Computed values

We ran r²SCAN on a freestanding 1.28 nm (0001) film of WC (tungsten carbide) (P-6m2) (9 atomic layers, both faces W-terminated, with 6.8 O atoms/nm² adsorbed in an ordered layer on the top face) and found that its electronic density of states D(EF) per atom of the conducting material is 0.174 states/(eV atom). When Os (osmium) (P6_3/mmc) (in tension along [2-1-10], other stresses relaxed) is calculated with r²SCAN, the energy relative to the unstrained structure at 13.8% tensile strain is 329.5 meV/atom and the energy relative to the unstrained structure at 15% tensile strain is 369.0 meV/atom. We ran binary-encounter-Bethe (BEB) theory on G0W0 levels//ωB97X-D3(BJ) on gaseous OsI4 (name: osmium tetraiodide) (remark: not checked against measurements) and found that its maximum total ionisation cross section by electron impact is 29.1 Å² and its energy of the electron-impact ionisation cross-section maximum is 54 eV. When chd adsorbed on Mo(110) precovered with 10.7 F per nm² (1.12 nm² cell, chd: 1,3-cyclohexadiene) is calculated with rev-vdW-DF2 (remark: the layer rearranges into a higher form than its reference, and a lower one may exist; the layer has a lower arrangement that the search missed), the Bader charge on the adsorbate (net) is -0.64 e, the ΔWF on adsorption is -0.62 eV and the ω_max of the adsorbate (harmonic) is 3069 1/cm.